Calculated properties

VMoS₄ (No. 164), [11̄00] axis strained by +1%, remaining dimensions unchanged / PBE+D3(BJ) / density of states N(E) averaged over approximately EF ± 0.4 eV: 0.270 states/eV per atom / DOS spin polarization near EF: -19.59 % / largest on-site spin moment: 0.735 μ_B / strain-induced change in total energy: 0.937 meV/atom / uniaxial normal stress (compression negative): 2.022 GPa
In3AlB2N6 (Cm) / TPSS / density of states N(E) averaged over approximately EF ± 0.4 eV: 0.060 states/eV per atom
Ru₆MgAs₂P₂ (No. 38), (001) plane strained biaxially by -1% / GGA-PBE / density of states N(E) averaged over approximately EF ± 0.4 eV: 0.623 states/eV per atom / strain-induced change in total energy: 3.175 meV/atom / direction-averaged in-plane stress σip (positive for tension): -3.298 GPa
Mo₂NbTaS₈ (No. 6), uniaxial strain ∥ [010]: -2.4% / r²SCAN+rVV10 / density of states N(E) averaged over approximately EF ± 0.4 eV: 0.461 states/eV per atom